DFT results

Crystal; Symmetry; System; Functional; Remark; Result
hexagonal Ti(10-10) deposited on chalcopyrite AgGaTe2(110); -; -; r²SCAN+rVV10; this method failed a lab check: work of separation; work of separation 2.49 J/m²
cubic NaBr(110) deposited on orthorhombic Nd2S3(101), coincidence cell 2; -; -; r²SCAN+rVV10; -; "work of separation 0.532 J/m²; shortest distance across 2.79 Å; interface dipole -0.772 eV"
AlNb2ZrC2; P63/mmc, no. 194; partner: Zn(0001); PBEsol; -; work of adhesion to Zn(0001) by PBEsol 3.34 J/m²
Fm-3m Ni(110) on P21/m Nb2Se3(10-1); -; -; r²SCAN+rVV10; -; "work of separation 1.79 J/m²; shortest distance across 2.25 Å; contact potential -0.540 eV"
YScO3 (yttrium scandate); R-3, no. 148; -; r2SCAN; -; volume 13.0 Å³ per atom
Cmc21 Ge2ON2(010) on R-3c TeO3(10-11); -; -; r²SCAN+rVV10; -; "work of separation 2.56 J/m²; shortest distance across 1.41 Å; interface dipole -0.806 eV"
cubic Si(100) with a tetragonal ZnF2(100) overlayer, coincidence cell 3; -; -; r²SCAN+rVV10 with HSE06 band edges; -; "valence offset (film less substrate) -5.16 eV; conduction offset (film less substrate) -0.118 eV"
rhombohedral InSe(0001) with a hexagonal MoS2(0001) overlayer; -; -; r²SCAN+rVV10 with HSE06 band edges; -; "valence offset (film less substrate) 0.160 eV; conduction offset (film less substrate) 0.482 eV"
Nb2N (diniobium nitride); P-3m1, no. 164; spin-restricted; r2SCAN; -; volume 13.7 Å³ per atom
bilayer CuBiP2Se6 (group 148); -; -; r²SCAN+rVV10; -; "normal stiffness 44.4 GPa/nm; shear stiffness 14.2 GPa/nm; gap between the layers' outermost nuclei 3.21 Å"
Au3Ti on amorphous ZrO2; -; -; r2SCAN; "a learned potential made the glass; this method failed a lab check: effective work function on HfO₂"; effective work function 4.14 eV
face-centered cubic Al(100) deposited on α-NdB3O6(10-1); -; -; r²SCAN+rVV10; -; "shortest distance across 2.55 Å; interface dipole 0.482 eV"
Al6Hg4Te13; I-43m, no. 217; -; r²SCAN+rVV10; -; net magnetic moment 0.00 μB per atom
3C-Ag(100) deposited on orthorhombic CaSnO3(010); -; -; r²SCAN+rVV10; -; "shortest distance across 2.28 Å; interface dipole -0.278 eV"
Ta2N3F; C2/m, no. 12; -; r2SCAN; -; "density 8.55 g/cm³; energy above competing phases 58 meV/atom; cohesive energy 6.85 eV/atom"
hexagonal NiSb(10-11) deposited on cubic ZnSe(100); -; -; r²SCAN+rVV10; this method failed a lab check: work of separation; work of separation 1.02 J/m²
face-centered cubic Au(100) deposited on cubic BaO(100); -; -; r²SCAN+rVV10; this method failed a lab check: work of separation; work of separation 0.754 J/m²
Fm-3m BaTe(100) on Fd-3m Si(100); -; -; r²SCAN+rVV10; -; "work of separation 0.671 J/m²; shortest distance across 2.61 Å; interface dipole -1.71 eV"
C2/m TaSb2(20-1) on Fm-3m MgO(100); -; -; r²SCAN+rVV10; this method failed a lab check: work of separation; work of separation 0.411 J/m²
TeO3 (tellurium trioxide); R-3c, no. 167; -; HSE06 with spin-orbit coupling where it matters, at 300 K; -; density-of-states mass of the electrons in HSE06 0.50 mₑ
P42/mnm MoO2(100) on P63mc AlN(10-10), fit 2; -; -; r²SCAN+rVV10 with HSE06 band edges; this method failed a lab check: a barrier's change between two metals on one substrate; "electron barrier 3.49 eV; hole barrier 2.15 eV"
delafossite PtCoO2(01-12) deposited on tetragonal SnO2(110), coincidence cell 3; -; -; r²SCAN+rVV10; -; "shortest distance across 1.85 Å; interface dipole -1.08 eV"
rhombohedral Sb2Te3(0001) deposited on rhombohedral Bi2Te3(0001); -; -; r²SCAN+rVV10; -; "work of separation 0.326 J/m²; shortest distance across 3.88 Å; interface dipole 0.0276 eV"
tetragonal ZrAl3(001) deposited on B1 LiH(100); -; -; r²SCAN+rVV10; this method failed a lab check: work of separation; work of separation 1.27 J/m²